Calculated properties

DFT (PBEsol) gives tetragonal NbRu2Ti (P4/mmm) a lowest zone-center optical phonon frequency (negative if imaginary) of 143.3 1/cm.